Simulation summary

crystal & symmetry & functional & volume [Å3/atom] \\
\hline
Ir$_{8}$Si$_{5}$ & Pm-3m & r2SCAN & 14 \\